Calculated properties

rev-vdW-DF2 gives Y4Al3FeI4 (Cm) a mean distance from Al to its 3 nearest neighbours of 2.464 Å and a mean distance from Fe to its 3 nearest neighbours of 2.354 Å.

r2SCAN+rVV10 gives AlGaIn6N6As2 (Cm) a mean distance from Al to its 3 nearest neighbours of 1.939 Å and a mean distance from Ga to its 3 nearest neighbours of 2.032 Å.